Simulation summary

Crystal & Space group & Case & Functional & Remark & Result \\
\hline
titanium copper gallium nitride Ti$_{4}$CuGaN$_{2}$ & P$\bar{6}$m2 & neutral native copper interstitial, 32-atom supercell, referenced to the pure elements & PBEsol & - & formation enthalpy -0.29 eV \\
HgTeSe$_{2}$ & - & sulfur incorporated on the selenium sublattice in a sheet, substitution level 1/24 & HSE06 & - & electron affinity (EA) 3.70 eV \\
Al$_{2}$Ga$_{2}$N$_{3}$P & Pm & - & r²SCAN & - & hole eff. mass (directional harmonic avg.) 0.423 m0; energy of mixing ΔE$_{mix}$ (reference states: Al$_{4}$N$_{3}$P and Ga$_{4}$N$_{3}$P, both in space group Pm) -1.239 meV/atom \\
wurtzite boron phosphide & - & palladium incorporated on the boron sublattice, substitution level 1/36 & r2SCAN+rVV10 & doubtful & substitution energy 3.68 eV \\
Hf2Au3 & I4/mmm & (110) surface, 4.9 Å film & r²SCAN & - & nearest-neighbor distance averaged over all atoms 2.768 Å; film thickness t from the outermost nuclear positions 2.760 Å; minimum interatomic distance 2.752 Å \\
MoIr$_{2}$Rh intermetallic & Cmcm & - & r²SCAN & - & N(E) within ~0.4 eV of E$_{F}$ 0.668 states/eV per atom \\
InS (indium monosulfide) & - & tin incorporated on the indium sublattice in a sheet, substitution level 1/18 & HSE12s & doubtful & total spin moment per cell 1 μB \\
LiHg2GaTe4 & I-42m & - & HSE06 & - & V/N 32.6 Å3/atom \\
In$_{3}$Al$_{2}$PSb$_{4}$(11$\bar{2}$0) & R3m & 8.8 Å slab & r2SCAN+D4+SOC & doubtful: it includes the strain energy of another functional's geometry & surface formation energy 0.58 J m-2 \\
CaZr$_{2}$TeO$_{8}$ & Cmmm & chlorine incorporated on the oxygen sublattice (next to 1 Ca, 1 Te and 1 Zr), substitution level 1/16 & r²SCAN & - & a-axis lattice constant 6.884 Å; length of lattice vector b 6.940 Å; c 6.758 Å; average of the 3 shortest interatomic distances from the doping site 2.641 Å; lattice volume change on a per-atom basis 4.719 % \\
aluminum niobium carbide Al$_{4}$Nb$_{3}$C$_{6}$ & R$\bar{3}$m & neutral antisite aluminum on the niobium sublattice (site 1 of 2), simulation box of 52 atoms & r2SCAN+SOC & - & N(E) within ~0.4 eV of E$_{F}$ 0.218 states/eV per atom \\
indium nickel antimonide InNiSb & F$\bar{4}$3m & - & PBEsol & - & V/N 19.7 Å3/atom \\